Simulation summary

Task: estimate the SevenNet-0 (machine-learned potential) result for ordered Ta0.25Nb0.75N (No. 44) (remark: without LO-TO splitting).
Answer: top zone-centre optical mode 509 cm-1